According to SevenNet-0 (machine-learned potential), In3Al2N2As3 [R3m] (-1.2% biaxial strain parallel to (0001)) has a volume of 21.0 Å3/atom.
At the PBEsol level, CaRhCoP2 [I-4m2] (+1.5% biaxial strain in the (100) plane) shows a magnetic moment per atom of 0.12 μB/atom.
According to rVV10, C7H5Br2NO2 [P-1] (uniaxially strained by -1.5% along [001]) (remark: doubtful) has an effective mass of electrons of 5.26 mₑ.
At the vdW-DF-C09 level, MgHgZnTe3 [Imm2] (sheared by +1.8% between the [010] and [001] axes) shows a hole effective mass (harmonic mean over directions) of 0.194 mₑ.
At the PET-MAD-S 1.6 (machine-learned potential) level, Ga5AlP2Sb4 [C2] (-1.6% biaxial strain parallel to (001)) shows a volume of 25.3 Å3/atom.
At the r²SCAN0 level, C6H14N4O4Te2 [P-1] shows a theoretical direct band gap of 3.591 eV.
At the HSE06+BSE level, elpasolite cesium sodium scandium chloride shows an EB of the lowest-lying direct exciton of 1.859 eV, a spectral position of the lowest-energy bright exciton of 4.159 eV and an index of refraction at 589 nm (excitons included) of 1.840.
According to HSE06, CrFeIr2 [Pmmm] ((001) plane strained biaxially by +3%, remaining dimensions unchanged) has an average DOS within approximately ±0.2 eV of the Fermi level of 0.449 states/eV per atom and a spin polarization near the Fermi level of -27.84 %.
At the PBEsol level, Fe2PtPdNi2 [P4/mmm] shows a lowest optical phonon frequency at Γ (imaginary shown as negative) of 77.81 cm⁻¹.
At the PBEsol level, θ-Al2Cu (-2.25% strain along the [100] axis, no transverse cell relaxation) shows a theoretical band gap Eg of 0.00 eV. As measured, unstrained Al2Cu (Al2Cu type, I4/mcm) has a band gap of 0 eV (a metal, no gap).
At the MACE-MPA-0 (machine-learned potential) level, MoPt3 [P63/mmc] shows a Debye temperature ΘD from the average sound velocity of 325.4 K.
At the PBEsol level, BaAuGa2 [Cmcm] shows a volume of 23.9 Å3/atom.
At the r²SCAN-L level, antiperovskite Sc3InN (+2.4% biaxial strain parallel to (111)) shows an average DOS within approximately ±0.2 eV of the Fermi level of 0.532 states/eV per atom, a strain energy of 14.57 meV per atom and an average in-plane normal stress (+ tensile, − compressive) of 5.663 GPa.
At the WC level, Nb6Cr5Ni [Immm] shows an average DOS within approximately ±0.4 eV of the Fermi level of 0.957 states/eV per atom.
At the r2SCAN level, Li2CdSTe [P3m1] (+3% biaxial strain parallel to (0001)) shows a theoretical direct band gap of 2.182 eV.
At the rVV10 level, C6H11AuCl2S3 [P212121] shows a theoretical direct band gap of 3.001 eV.
According to r²SCAN+D3(BJ), TiPt2S2Se4 [P3m1] (in the HfPt2S2Se4 lattice) has a mean nearest-neighbor separation of 2.487 Å and a mean distance between the titanium site and the 6 closest atoms of 2.533 Å.
According to PBEsol, Pd8Sn3Pb [Pm] (-3% uniaxial strain along [100]) has an average DOS within approximately ±0.4 eV of the Fermi level of 0.370 states/eV per atom, a strain energy of 5.530 meV per atom and a tension-positive uniaxial stress of -3.761 GPa.
According to PET-OMat-S (machine-learned potential), Li3ReH6 [Fm-3m] has a ΔHf of -0.08 eV/atom.
At the LDA level, H6SeSBr2 [R3m] (+1% biaxial strain in the (0001) plane, other dimensions held) shows a hole effective mass (harmonic mean over directions) of 0.843 mₑ.
At the rev-vdW-DF2 level, TiMn2Te6 [C2/m] (sheared by +4.5% between the [010] and [001] axes) shows a magnetic moment per atom of 0.54 μB/atom.
At the PBEsol level, Sr2RuSe4 [I4/mmm] shows a ΔHf of -0.99 eV/atom.
According to r2SCAN, copper zinc silicon selenide [Pmn21] has a median optical excitation energy of 5.095 eV.
At the B1WC level, CrCl2 [Cmc21] (remark: not the ground state) shows a theoretical band gap Eg of 2.75 eV.